Crystal	Case	Theory	Remark	Energy of mixing from Fe2SSe and Fe2STe as such sheets [meV/atom]
ordered FeS0.5Te0.125Se0.375	two-dimensional structure	DFT-PBEsol	doubtful: the cell and its end members may not have kept one structure	-0.202